DFT results

HSE12s predicts that a neutral Sc_i center in ScZr4Se8 (R-3m) (cell size N_atoms = 26) has a density of states within about 0.4 eV of the Fermi level of 0.397 states/eV per atom. PBEsol predicts that a P_O center (site 2 of 3) in melilite-type Sr2MnGe2O7 (site fraction 1/28) has a net spin moment of the cell of 19 μB and a largest spin moment on one atom of 4.012 μB. HISS gives Ti2MoAu(110) surface (Fm-3m) (d_slab = 6.7 Å) a computed band gap of 0.00 eV. r2SCAN gives an Al_Ge center in SrMn2Ge2 (I4/mmm) (site fraction 1/10) a density of states within about 0.4 eV of the Fermi level of 0.400 states/eV per atom, a spin polarisation near the Fermi level of 5.31 %, a net spin moment of the cell of 38.79 μB and a largest spin moment on one atom of 4.019 μB. N12 gives a neutral V_Ta center (site 1 of 2) in Ta3WTi2C6 (P-1) (cell size N_atoms = 24) a density of states within about 0.4 eV of the Fermi level of 0.288 states/eV per atom. GAM gives a neutral P_S center in a sheet of YZnPS (cell size N_atoms = 32) a net spin moment of the cell of 1 μB. PBEsol predicts that Ir2Ni8Zn(001) surface (C2/m) (d_slab = 10.9 Å) has a surface energy of 3.17 J/m2. LDA predicts that a Se_O center (site 1 of 3) in a sheet of arsenic dioxide (site fraction 1/16) (remark: doubtful) has an electron affinity of 4.39 eV. HSE06 gives the (001) surface of MgSnSi2O6 (C2/c) (5.1 Å film) an ionization potential of 7.47 eV. PET-OMAD-S (machine-learned potential) predicts that ordered Zr0.5Ti0.5N(001) surface (I4_1/amd) (d_slab = 6.6 Å) has a surface energy of 1.38 J/m2. r2SCAN gives a neutral As vacancy (next to 2 Al and 2 In) in In3AlAs2Sb2 (P1) (32-atom cell) a mean outward shift of the defect site's first shell of neighbours of -0.132 Å and a largest shift of a host atom of 1.038 Å. LDA predicts that tetragonal scheelite BiVO4 (I41/a) (remark: doubtful: it includes the strain energy of another functional's geometry) has a formation energy of -2.29 eV/atom.